Simulation summary

a-InGaZnO4 terminated by OH at an areal density of 6.9 nm⁻², band of the bend of OH bonded to two Zn (mixed with the bend of OH bonded to Ga and In; the lower in wavenumber of 2 such; one mode per cell) at the reacting site after the step O-SiH2(NEt2)* + H2O → O-SiH2(OH)* + HNEt2 (earlier: SiH2(NEt2)2 binds at O-H and loses NEt2 as HNEt2), in-plane cell area of 1.2 nm² | r2SCAN+rVV10 (remark: such values missed their lab check in r2SCAN+rVV10; one small patch, and a learned potential made the glass; the product may have lower forms) | harmonic vibrational wavenumber ν̃ 674 cm^-1 | harmonic wavenumber ν̃ of the deuterated analogue (D instead of H) 493 cm^-1
α-Ga2O3 in R-3c, Mn interstitial defect (Mn_i) | r2SCAN with HSE06 band edges (remark: a lower state may be missing; less sure for a partly filled d or f shell; an unsure finite-size correction; the host's gap may be too narrow) | transition level ε(+4/+3) measured from the VBM 2.00 eV | transition level ε(+4/+3) measured down from the CBM 2.64 eV | transition level ε(+3/+2) measured from the VBM 2.96 eV | transition level ε(+3/+2) measured down from the CBM 1.67 eV
[Ir(C2H3O2)(H2O)5]2+ in water, octahedral, singlet, ligand bound by 1 carboxyl O; ligand, in any protonation state: acetate | B3LYP-D4/C-PCM with no outer waters | bond distance d(O–H) for the H with the most positive atomic charge 0.975 Å | ZPVE 475.6 kJ/mol | CN of Ir 6
α-GaN, P–Mn defect pair (P_N–Mn_Ga), charge 0, spin 2, about C3v symmetry, nucleus: P with 1 Mn at 2.24 Å and 3 Ga at 2.24 Å, part of the defect, 2.24 Å from the atom with the most spin | hybrid DFT (HSE06) (remark: the isotropic part lacks core polarization) | eigenvalue of A(³¹P) closest to zero -47.2 MHz | median-magnitude eigenvalue of A(³¹P) -47.2 MHz | ³¹P principal hyperfine coupling constant (largest in magnitude) -103 MHz
tetragonal AlN2Ti in I41/amd, B trapped at a vacancy of N, B in V_N (3 Ti, 3 Al nearby), solution energy with vacancy formation, B from B2H6, H2 released, μ_N = elemental N | RPBE on rescaled r2SCAN geometries (remark: not checked against measurements) | heat of solution without zero-point correction 3.15 eV | solution energy E_sol with r²SCAN ZPE 2.86 eV
bare W(110) surface, gain peak (mostly the C-O stretch of O bonded to C and W; the lower in wavenumber of 2 such) in the infrared difference spectrum (after less before, reacting groups only, field normal to the surface, 20 cm-1 line width) of the step Ru(dmbd)(CO)3 → Ru(dmbd)(CO)2* + CO* (dmbd = 2,3-dimethylbutadiene), in-plane cell area of 1.1 nm² | r2SCAN+rVV10 (remark: such values missed their lab check in r2SCAN+rVV10; the product may have lower forms) | harmonic vibrational wavenumber ν̃ 1385 cm^-1
layered hexagonal (held flat) AlN with Mg on 8.33% of the cation sites and Zr on 8.33% of the cation sites, clamped to the wurtzite phase's (0001) plane at +1% biaxial strain, one quasi-random Al40Mg4Zr4N48 cell | DFT-PBEsol (remark: not checked against measurements) | relative energy (wurtzite film = 0) 222.3 meV per formula unit
CF2 adsorbed on AlN(0001), with three F for every four top Al atoms, coverage 1.00 per nm², intact | HSE06-D3//r2SCAN+rVV10 (remark: not checked against measurements; the slab has an unscreened polarization field; at best metastable, as a reacted form is lower in r2SCAN+rVV10; a bond of the surface opens) | electronic adsorption energy ΔE_ads, exothermic negative -1.66 eV
aqueous etching reaction in which HF acts with H3PO4 to split the Si–N bond of SiH(OH)2-NHSiH3 (a model cluster for Si3N4), explicit solvation by 3 extra waters, 1 molar etchant in preassociated form, associative channel | ωB97M-V/SMD//B3LYP-D4 (remark: this method missed its lab check; ωB97M-V's Si-N barriers are far below those from measured etch rates) | gas-phase electronic contribution to ΔG‡ at 25 °C -83.4 kJ/mol | solvation part of ΔG_act (continuum model, T = 25 °C) 49.3 kJ/mol | contribution of the zero-point energy change to the free energy of activation at 25 °C 14.4 kJ/mol | thermal contribution to the activation enthalpy (excluding zero-point energy) at 25 °C -4.2 kJ/mol | entropic contribution (−TΔS‡) to the Gibbs free energy of activation at 25 °C 63.2 kJ/mol
cubic MgO in Fm-3m, Ti–Na defect pair (Ti_Mg–Na_Mg), charge +1, atom: O with 1 Ti at 1.93 Å, 4 Mg at 2.06 to 2.31 Å and 1 Na at 2.24 Å, 1.9 Å from the defect | DFT (r2SCAN) | O Bader charge q (ground state) -1.47 e | Bader charge difference Δq of O (defective minus pristine crystal) 0.20 e
bare monoclinic HfO2(001), O atom (in C6H15O3Si; bonded to C and Si, and to Hf of the surface; O-C 1.45 Å, O-Si 1.63 Å, O-surface Hf 2.68 Å) of reacted Si(OEt)4 (split into C6H15O3Si (on Hf and O) and C2H5O (on Hf)), coverage 0.95 per nm² | HSE06 ΔSCF on r2SCAN+rVV10 geometries (remark: not checked against measurements; the surface is metastable, as it has a lower form; other products may be lower) | shift in oxygen 1s binding energy from that of oxygen bonded to carbon and silicon in tetraethoxysilane vapour 1.21 eV
amorphous Ga-Zn oxide (Ga:Zn = 1:5), O atom (bonded to 4 Zn; 3.27 Å from the defect) at an O vacancy (charge +2; the missing O was bonded to 2 Ga and 1 Zn; nearest metals Ga at 1.9 Å, Zn at 2.2 Å, Zn at 3.3 Å, Zn at 3.5 Å and Zn at 3.5 Å) | LAK on r2SCAN geometries (remark: such values missed their lab check; a learned potential made the glass; includes a lasting rearrangement of the glass) | C_Q (e²qQ/h) of ¹⁷O 2.97 MHz
zincblende InP in F-43m, Cu interstitial defect (Cu_i), defect charge +1, concentration 1e20 cm⁻³, carrier-phonon scattering not included | HSE06 (partly with r2SCAN force constants) + T-matrix and Boltzmann transport (remark: the same calculation in r2SCAN missed its lab check on dopants that give free carriers; the defect's scattering is probably a little low; rough, as it relaxed to another structure than r2SCAN's; that move may be an artifact of one k-point) | κ_lat at room temperature with defect-induced IFC changes alone (defect mass set to zero) 43.0 W m⁻¹ K⁻¹
β-N4Si3 in P63/m, H–vacancy defect pair (H_i–V_N), N sublattice position coordinated by 3 Si atoms, mean separation 1.73 Å, total spin magnetization 0 μB (charge state +2), 1 μB (charge state +1) | hybrid DFT (HSE06) (remark: one charge is never the lowest (negative U)) | ΔQ (+2/+1) 3.49 amu^½ Å | largest single-atom relaxation between charge states +2 and +1 0.55 Å
polar orthorhombic (Pca21) HfO2 with N on 3.12% of the anion sites and H on 3.12% of the anion sites, stress-free, Hf32O60N2H2 cell, lowest unconstrained path found for polarization reversal in 32 formula units | DFT (r2SCAN) (remark: not checked against measurements) | ferroelectric switching barrier 63.2 meV per formula unit
gas-phase ligand-exchange reaction ReF6 + TiCl4 → ReClF5 + TiCl3F | ωB97X-D3(BJ) | transition-state entropy at 298 K and 1 bar (relative to the separated reactants, doublet path, step 1 of 2) -160.8 J/(mol K) | zero-point contribution to the transition-state enthalpy (relative to the separated reactants, doublet path, step 1 of 2) 5.7 kJ/mol